| formula | system | method | remark | result |
|---|---|---|---|---|
| substitutional hydrogen on an oxygen site, H_O, in amorphous aluminum tin zinc oxide (Al:Sn:Zn = 1:2:4) | averaged across sites | HSE06 (relaxed in HSE06) + transition-state theory with r²SCAN prefactors | a learned potential made the glass; not checked against measurements | log10 of the lowest-barrier hop's rate per second (charge +1, from H on metal to a hydroxyl, at 100 °C) -2.1; log10 of the lowest-barrier hop's rate per second (charge +1, from H on metal to a hydroxyl, at 250 °C) 2.4; log10 of the lowest-barrier hop's rate per second (charge +1, from H on metal to a hydroxyl, at 400 °C) 4.9 |
| H at an interstitial site in amorphous Ga-Zn oxide (Ga:Zn = 2:1 at. ratio) | averaged across sites | HSE06 (relaxed in HSE06) + transition-state theory with r²SCAN prefactors | a learned potential made the glass; not checked against measurements | log10 of the lowest-barrier hop's rate per second (charge -1, from H on metal to a hydroxyl, at 250 °C) -1.2 |
| H at an interstitial site in amorphous In-Si oxide (In:Si = 5:1 at. ratio) | averaged across sites | HSE06 (relaxed in HSE06) + transition-state theory with r²SCAN prefactors | a learned potential made the glass; not checked against measurements; in r2SCAN it would probably ionise first at some sites | log10 of the lowest-barrier hop's rate per second (charge -1, H moves among the metals, at 100 °C) 2.5; log10 of the lowest-barrier hop's rate per second (charge -1, H moves among the metals, at 250 °C) 5.5; log10 of the lowest-barrier hop's rate per second (charge -1, H moves among the metals, at 400 °C) 7.1 |
| Cl on O's site in amorphous In-Ga-Zn oxide (In:Ga:Zn = 5:1:3) | mean over sites | DD-PBE0 + transition-state theory with r²SCAN prefactors | a learned potential made the glass; not checked against measurements; a lower hop is often missed; one hop doesn't show how mobile it is | log10 of the lowest-barrier hop's rate per second (charge +1, Cl moves to another place, at 100 °C) -4.4; log10 of the lowest-barrier hop's rate per second (charge +1, Cl moves to another place, at 250 °C) 0.6; log10 of the lowest-barrier hop's rate per second (charge +1, Cl moves to another place, at 400 °C) 3.3 |
| substitutional hydrogen on an oxygen site, H_O, in amorphous indium gallium zinc oxide (In:Ga:Zn = 3:1:2) | averaged across sites | r²SCAN + transition-state theory | a learned potential made the glass; not checked against measurements; in r2SCAN it would probably ionise first at some sites | log10 of the lowest-barrier hop's rate per second (charge +1, H moves among the metals, at 100 °C) -7.9; log10 of the lowest-barrier hop's rate per second (charge +1, H moves among the metals, at 250 °C) -2.1; log10 of the lowest-barrier hop's rate per second (charge +1, H moves among the metals, at 400 °C) 1.2 |
| interstitial N$_2$ molecule in amorphous In-Ga-Zn oxide (In:Ga:Zn = 1:3:2) | mean over sites beside voids | HSE06 (relaxed in HSE06) + transition-state theory with r²SCAN prefactors | a learned potential made the glass; not checked against measurements; a lower hop is often missed; one hop doesn't show how mobile it is | log10 of the lowest-barrier hop's rate per second (charge 0, N2 moves to another place, at 100 °C) -13.8; log10 of the lowest-barrier hop's rate per second (charge 0, N2 moves to another place, at 250 °C) -6.2; log10 of the lowest-barrier hop's rate per second (charge 0, N2 moves to another place, at 400 °C) -2.0 |
| interstitial N$_2$ molecule in a-InZnO with In:Zn = 2:1 | mean over sites beside voids | HSE06 + transition-state theory with r²SCAN prefactors | a learned potential made the glass; not checked against measurements; a lower hop is often missed; one hop doesn't show how mobile it is | log10 of the lowest-barrier hop's rate per second (charge 0, N2 moves to another place, at 100 °C) -5.1; log10 of the lowest-barrier hop's rate per second (charge 0, N2 moves to another place, at 250 °C) -0.1; log10 of the lowest-barrier hop's rate per second (charge 0, N2 moves to another place, at 400 °C) 2.6 |
| single Cl-for-O substitution in an amorphous oxide with cation composition In:Ga:Zn = 1:2:1 | averaged across sites | r²SCAN + transition-state theory | a learned potential made the glass; not checked against measurements; a lower hop is often missed; one hop doesn't show how mobile it is | log10 of the lowest-barrier hop's rate per second (charge +1, Cl moves to another place, at 100 °C) -15.8; log10 of the lowest-barrier hop's rate per second (charge +1, Cl moves to another place, at 250 °C) -7.6; log10 of the lowest-barrier hop's rate per second (charge +1, Cl moves to another place, at 400 °C) -3.1 |
| an interstitial N2 molecule in amorphous In-Ga oxide (In:Ga = 1:5) | mean over sites beside voids | HSE06 (relaxed in HSE06) + transition-state theory with r²SCAN prefactors | a learned potential made the glass; not checked against measurements; a lower hop is often missed; one hop doesn't show how mobile it is | log10 of the lowest-barrier hop's rate per second (charge 0, N2 moves to another place, at 100 °C) -14.9; log10 of the lowest-barrier hop's rate per second (charge 0, N2 moves to another place, at 250 °C) -7.2; log10 of the lowest-barrier hop's rate per second (charge 0, N2 moves to another place, at 400 °C) -2.9 |
| H interstitial in amorphous In-Hf-Zn-O (In:Hf:Zn = 3:1:2) | averaged across sites | r²SCAN + transition-state theory | a learned potential made the glass; not checked against measurements; leaves out hops that are too fast for the theory, which lowers the mean | log10 of the lowest-barrier hop's rate per second (charge +1, the proton moves to another O, at 400 °C) 8.6 |
| single Cl-for-O substitution in an amorphous oxide with cation composition In:Ga:Zn = 3:1:1 | averaged across sites | r²SCAN + transition-state theory | a learned potential made the glass; not checked against measurements; a lower hop is often missed; one hop doesn't show how mobile it is | log10 of the lowest-barrier hop's rate per second (charge +1, Cl moves to another place, at 100 °C) -11.3; log10 of the lowest-barrier hop's rate per second (charge +1, Cl moves to another place, at 250 °C) -4.4; log10 of the lowest-barrier hop's rate per second (charge +1, Cl moves to another place, at 400 °C) -0.6 |
| O vacancy in a-Ga$_2$O$_3$ | averaged across sites | HSE06 + transition-state theory with r²SCAN prefactors | a learned potential made the glass; not checked against measurements | log10 of the lowest-barrier hop's rate per second (charge +2, the vacancy moves, at 100 °C) 4.6; log10 of the lowest-barrier hop's rate per second (charge +2, the vacancy moves, at 250 °C) 6.9 |
| single F-for-O substitution in an amorphous oxide with cation composition In:Ga:Zn = 3:2:1 | averaged across sites | HSE06 (relaxed in HSE06) + transition-state theory with r²SCAN prefactors | a learned potential made the glass; not checked against measurements; a lower hop is often missed; one hop doesn't show how mobile it is | log10 of the lowest-barrier hop's rate per second (charge +1, F moves to another place, at 100 °C) -7.2; log10 of the lowest-barrier hop's rate per second (charge +1, F moves to another place, at 250 °C) -1.4; log10 of the lowest-barrier hop's rate per second (charge +1, F moves to another place, at 400 °C) 1.8 |
| single H trapped at an O vacancy in amorphous In–Sn–O with an In:Sn cation ratio of 9:1 | averaged across sites | DD-PBE0 + transition-state theory with r²SCAN prefactors | a learned potential made the glass; not checked against measurements; in r2SCAN it would probably ionise first at most sites | log10 of the lowest-barrier hop's rate per second (charge +1, from H on metal to a hydroxyl, at 100 °C) -3.9; log10 of the lowest-barrier hop's rate per second (charge +1, from H on metal to a hydroxyl, at 250 °C) 0.9; log10 of the lowest-barrier hop's rate per second (charge +1, from H on metal to a hydroxyl, at 400 °C) 3.7 |
| substitutional hydrogen on an oxygen site, H_O, in amorphous indium gallium zinc oxide (In:Ga:Zn = 2:1:2) | averaged across sites | r²SCAN + transition-state theory | a learned potential made the glass; not checked against measurements; in r2SCAN it would probably ionise first at some sites | log10 of the lowest-barrier hop's rate per second (charge +1, from H on metal to a hydroxyl, at 100 °C) -1.9 |
| H interstitial in amorphous In-Al-Zn-O (In:Al:Zn = 3:1:2) | averaged across sites | HSE06 + transition-state theory with r²SCAN prefactors | a learned potential made the glass; not checked against measurements; in r2SCAN it would probably ionise first at some sites; a larger cell would probably lower r2SCAN's barrier at most sites | log10 of the lowest-barrier hop's rate per second (charge -1, from H on metal to a hydroxyl, at 100 °C) -1.0; log10 of the lowest-barrier hop's rate per second (charge -1, from H on metal to a hydroxyl, at 250 °C) 3.1; log10 of the lowest-barrier hop's rate per second (charge -1, from H on metal to a hydroxyl, at 400 °C) 5.4 |
| Cl interstitial in amorphous In-Ga-Zn-O (In:Ga:Zn = 2:2:1) | averaged across sites | HSE06 (relaxed in HSE06) + transition-state theory with r²SCAN prefactors | a learned potential made the glass; not checked against measurements; a lower hop is often missed; one hop doesn't show how mobile it is | log10 of the lowest-barrier hop's rate per second (charge -1, Cl moves to another place, at 100 °C) -6.6; log10 of the lowest-barrier hop's rate per second (charge -1, Cl moves to another place, at 250 °C) -1.2; log10 of the lowest-barrier hop's rate per second (charge -1, Cl moves to another place, at 400 °C) 1.9 |
| F interstitial in amorphous In-Ga-Zn-O (In:Ga:Zn = 4:2:3) | averaged across sites | HSE06 + transition-state theory with r²SCAN prefactors | a learned potential made the glass; not checked against measurements; a lower hop is often missed; one hop doesn't show how mobile it is | log10 of the lowest-barrier hop's rate per second (charge -1, F moves to another place, at 100 °C) -4.0; log10 of the lowest-barrier hop's rate per second (charge -1, F moves to another place, at 250 °C) 0.9; log10 of the lowest-barrier hop's rate per second (charge -1, F moves to another place, at 400 °C) 3.6 |
| V_O in a-In-W-O (In:W = 5:1) | averaged across sites | HSE06 (relaxed in HSE06) + transition-state theory with r²SCAN prefactors | a learned potential made the glass; not checked against measurements | log10 of the lowest-barrier hop's rate per second (charge +2, the vacancy moves, at 100 °C) 4.2; log10 of the lowest-barrier hop's rate per second (charge +2, the vacancy moves, at 250 °C) 6.7; log10 of the lowest-barrier hop's rate per second (charge +2, the vacancy moves, at 400 °C) 8.0 |
| H at an interstitial site in amorphous In-Ga oxide (In:Ga = 1:2 at. ratio) | averaged across sites | HSE06 (relaxed in HSE06) + transition-state theory with r²SCAN prefactors | a learned potential made the glass; not checked against measurements; in r2SCAN it would probably ionise first at some sites; leaves out hops that are too fast for the theory, which lowers the mean | log10 of the lowest-barrier hop's rate per second (charge -1, H moves among the metals, at 100 °C) 0.8 |
| F at an interstitial site in amorphous Ga-Zn oxide (Ga:Zn = 1:5 at. ratio) | averaged across sites | DD-PBE0 + transition-state theory with r²SCAN prefactors | a learned potential made the glass; not checked against measurements; a lower hop is often missed; one hop doesn't show how mobile it is | log10 of the lowest-barrier hop's rate per second (charge -1, F moves to another place, at 100 °C) 1.6; log10 of the lowest-barrier hop's rate per second (charge -1, F moves to another place, at 250 °C) 4.7; log10 of the lowest-barrier hop's rate per second (charge -1, F moves to another place, at 400 °C) 6.5 |
| V_O in a-Sn-Zn-O (Sn:Zn = 1:2) | averaged across sites | DD-PBE0 + transition-state theory with r²SCAN prefactors | a learned potential made the glass; not checked against measurements; in r2SCAN it would probably ionise first at most sites; a larger cell would probably lower r2SCAN's barrier at most sites | log10 of the lowest-barrier hop's rate per second (charge 0, the vacancy moves, at 100 °C) -5.7; log10 of the lowest-barrier hop's rate per second (charge 0, the vacancy moves, at 250 °C) -0.1; log10 of the lowest-barrier hop's rate per second (charge 0, the vacancy moves, at 400 °C) 3.0 |
| single H trapped at an O vacancy in amorphous In–Zn–O with an In:Zn cation ratio of 1:5 | averaged across sites | HSE06 (relaxed in HSE06) + transition-state theory with r²SCAN prefactors | a learned potential made the glass; not checked against measurements; in r2SCAN it would probably ionise first at some sites | log10 of the lowest-barrier hop's rate per second (charge +1, from H on metal to a hydroxyl, at 100 °C) -2.9; log10 of the lowest-barrier hop's rate per second (charge +1, from H on metal to a hydroxyl, at 250 °C) 1.7 |
| F on O's site in amorphous InGaZnO4 | mean over sites | r²SCAN + transition-state theory | a learned potential made the glass; not checked against measurements; a lower hop is often missed; one hop doesn't show how mobile it is | log10 of the lowest-barrier hop's rate per second (charge +1, F moves to another place, at 100 °C) -10.6; log10 of the lowest-barrier hop's rate per second (charge +1, F moves to another place, at 250 °C) -3.7; log10 of the lowest-barrier hop's rate per second (charge +1, F moves to another place, at 400 °C) 0.1 |
| interstitial F in amorphous In-Zn oxide (In:Zn = 5:1) | mean over sites | HSE06 (relaxed in HSE06) + transition-state theory with r²SCAN prefactors | a learned potential made the glass; not checked against measurements; a lower hop is often missed; one hop doesn't show how mobile it is | log10 of the lowest-barrier hop's rate per second (charge -1, F moves to another place, at 100 °C) -0.4; log10 of the lowest-barrier hop's rate per second (charge -1, F moves to another place, at 250 °C) 3.4; log10 of the lowest-barrier hop's rate per second (charge -1, F moves to another place, at 400 °C) 5.5 |
| single H trapped at an O vacancy in amorphous In–Ta–O with an In:Ta cation ratio of 5:1 | averaged across sites | HISS + transition-state theory with r²SCAN prefactors | a learned potential made the glass; not checked against measurements; in r2SCAN it would probably ionise first at some sites | log10 of the lowest-barrier hop's rate per second (charge +1, from H on metal to a hydroxyl, at 100 °C) -4.5; log10 of the lowest-barrier hop's rate per second (charge +1, from H on metal to a hydroxyl, at 250 °C) 0.5; log10 of the lowest-barrier hop's rate per second (charge +1, from H on metal to a hydroxyl, at 400 °C) 3.4 |
| an O vacancy in amorphous In-Hf oxide (In:Hf = 5:1) | mean over sites | DD-PBE0 + transition-state theory with r²SCAN prefactors | a learned potential made the glass; not checked against measurements; leaves out hops that are too fast for the theory, which lowers the mean | log10 of the lowest-barrier hop's rate per second (charge +2, the vacancy moves, at 100 °C) 4.7; log10 of the lowest-barrier hop's rate per second (charge +2, the vacancy moves, at 250 °C) 7.0; log10 of the lowest-barrier hop's rate per second (charge +2, the vacancy moves, at 400 °C) 8.1 |
| substitutional hydrogen on an oxygen site, H_O, in amorphous indium gallium tin oxide (In:Ga:Sn = 4:1:1) | averaged across sites | r²SCAN + transition-state theory | a learned potential made the glass; not checked against measurements; in r2SCAN it would probably ionise first at some sites | log10 of the lowest-barrier hop's rate per second (charge +1, from H on metal to a hydroxyl, at 100 °C) 0.5; log10 of the lowest-barrier hop's rate per second (charge +1, from H on metal to a hydroxyl, at 250 °C) 4.1; log10 of the lowest-barrier hop's rate per second (charge +1, from H on metal to a hydroxyl, at 400 °C) 6.1 |
| V_O in a-In-Ge-O (In:Ge = 5:1) | averaged across sites | DD-PBE0 + transition-state theory with r²SCAN prefactors | a learned potential made the glass; not checked against measurements; leaves out hops that are too fast for the theory, which lowers the mean | log10 of the lowest-barrier hop's rate per second (charge +2, the vacancy moves, at 100 °C) 3.9; log10 of the lowest-barrier hop's rate per second (charge +2, the vacancy moves, at 250 °C) 6.5; log10 of the lowest-barrier hop's rate per second (charge +2, the vacancy moves, at 400 °C) 7.9 |
| V_O defect in amorphous In-W-Zn oxide, In/W/Zn = 3/1/2 | averaged across sites | HSE06 (relaxed in HSE06) + transition-state theory with r²SCAN prefactors | a learned potential made the glass; not checked against measurements | log10 of the lowest-barrier hop's rate per second (charge +2, the vacancy moves, at 100 °C) 4.8; log10 of the lowest-barrier hop's rate per second (charge +2, the vacancy moves, at 250 °C) 7.2; log10 of the lowest-barrier hop's rate per second (charge +2, the vacancy moves, at 400 °C) 8.5 |
| V_O defect in amorphous In-Ga-Zn oxide, In/Ga/Zn = 2/1/3 | averaged across sites | r²SCAN + transition-state theory | a learned potential made the glass; not checked against measurements; leaves out hops that are too fast for the theory, which lowers the mean | log10 of the lowest-barrier hop's rate per second (charge +2, the vacancy moves, at 400 °C) 8.4 |
| interstitial Cl in amorphous In-Ga-Zn oxide (In:Ga:Zn = 4:1:1) | mean over sites | HSE06 (relaxed in HSE06) + transition-state theory with r²SCAN prefactors | a learned potential made the glass; not checked against measurements; a lower hop is often missed; one hop doesn't show how mobile it is | log10 of the lowest-barrier hop's rate per second (charge -1, Cl moves to another place, at 100 °C) -9.0; log10 of the lowest-barrier hop's rate per second (charge -1, Cl moves to another place, at 250 °C) -2.5; log10 of the lowest-barrier hop's rate per second (charge -1, Cl moves to another place, at 400 °C) 1.0 |